Formula & Symmetry & System & Functional & Adsorption energy ΔE_F calculated with HSE06+D4 [eV] \\
\hline
Ca$_6$Sc$_2$O$_9$ & P-3m1 & (0001) surface plane & the study of adsorption in HSE06+D4 (starting from r2SCAN's structures) & 2.15 \\